DFT results

When the Ga2InAs3(110) surface [C222_1] (slab thickness = 5.5 Å) is calculated with HISS, the VBM depth below vacuum is 5.00 eV. When the (010) surface of Cs2NaVO4 [P21/m] (12.3 Å film) is calculated with r2SCAN meta-GGA, the VBM depth below vacuum is 5.29 eV. We ran HISS on the Ge3Se2Te(010) surface [P2_1/m] (slab thickness = 10.1 Å) and found that its VBM depth below vacuum is 5.05 eV. We ran DFT (PBEsol) on the CeRbSe2(11-20) surface [R-3m] (slab thickness = 4.3 Å) and found that its VBM depth below vacuum is 2.86 eV. We ran HSE06 hybrid DFT on the (010) surface of Fr2Zn2Te3 [C2/m] (11.2 Å film) (remark: doubtful: the cell's symmetry or starting geometry may have kept it from a lower structure) and found that its VBM depth below vacuum is 4.44 eV. When the Zn3Mg2SSe4(100) surface [Imm2] (slab thickness = 8.0 Å) is calculated with r2SCAN meta-GGA, the VBM depth below vacuum is 6.15 eV. We ran HISS on a (010)-oriented surface of strontium orthosilicate (Sr2SiO4) [P2_1/m] (slab thickness = 14.2 Å) and found that its VBM depth below vacuum is 7.22 eV. We ran MVS on the orthorhombic potassium cyanide(001) surface [Pmmn] (slab thickness = 10.5 Å) and found that its VBM depth below vacuum is 6.65 eV. When the ordered Mg0.8Zn0.2Se(11-20) surface [R3m] (slab thickness = 4.1 Å) is calculated with DFT-LDA, the VBM depth below vacuum is 6.26 eV. When a two-dimensional (2D) nanosheet of WSTe [Pm] (2-layer stack) is calculated with r²SCAN+D3(BJ), the VBM depth below vacuum is 4.99 eV. We ran DFT-LDA on the Zr2Lu2O7(110) surface [C2/m] (slab thickness = 10.9 Å) and found that its VBM depth below vacuum is 6.84 eV. When the Cd2PbSTe2(11-20) surface [P3m1] (slab thickness = 9.3 Å) is calculated with TASK, the VBM depth below vacuum is 5.19 eV. When a two-dimensional (2D) nanosheet of Pt2SnSe6 [P-31m] (2-layer stack) is calculated with r2SCAN meta-GGA, the VBM depth below vacuum is 5.88 eV. We ran DFT (PBEsol) on a two-dimensional (2D) nanosheet of InSiTe3 and found that its VBM depth below vacuum is 5.23 eV. We ran HISS on the Al2SiS(110) surface [I-42d] (slab thickness = 15.7 Å) and found that its VBM depth below vacuum is 5.68 eV. When a sheet of GeP [R-3m] (1 layer) is calculated with r²SCAN+D3(BJ), the VBM depth below vacuum is 5.99 eV. When a neutral Se-on-Sn antisite in a sheet of PdSnSe4 (36-atom cell) is calculated with DFT (PBEsol), the VBM depth below vacuum is 5.62 eV. We ran N12 on the CdMgSTe(11-20) surface [R3m] (slab thickness = 8.6 Å) and found that its VBM depth below vacuum is 5.25 eV. We ran HSE06 hybrid DFT on the ordered Rb0.8K0.2H(11-20) surface [R-3m] (slab thickness = 4.1 Å) and found that its VBM depth below vacuum is 3.96 eV. When a two-dimensional (2D) nanosheet of Bi2BaF12 [P-1] (2-layer stack) is calculated with PBEsol+D3(BJ), the VBM depth below vacuum is 10.27 eV. When a two-dimensional (2D) nanosheet of ordered MoSe1.5Te0.5 [Pm] (thickness 1 layer) is calculated with DFT-LDA (remark: doubtful), the VBM depth below vacuum is 5.22 eV. We ran HSE12s on the ZrCu2Na2S4(010) surface [C2/m] (slab thickness = 3.7 Å) and found that its VBM depth below vacuum is 5.90 eV. We ran r²SCAN+D3(BJ) on a two-dimensional (2D) nanosheet of W2Ta2S7Se [Cm] (thickness 1 layer) (remark: doubtful) and found that its VBM depth below vacuum is 5.89 eV. We ran r²SCAN+D3(BJ) on a two-dimensional (2D) nanosheet of AgScP2Se6 [P-31c] (4-layer stack) and found that its VBM depth below vacuum is 5.87 eV.